DFT results

Randomly placed In atoms on Al sites in Al3Sc (Pm-3m) (5.8 per 100 lattice sites, or 8% of the Al sites) was studied in DFT-PBEsol, where its shortest distance from In to the nearest In equals 2.95 Å, its shortest distance from In to the nearest Sc equals 2.89 Å, its shortest distance from In to the nearest Al equals 2.90 Å, its shortest distance from Sc to the nearest Sc equals 3.99 Å, its shortest distance from Sc to the nearest Al equals 2.83 Å and its shortest distance from Al to the nearest Al equals 2.78 Å.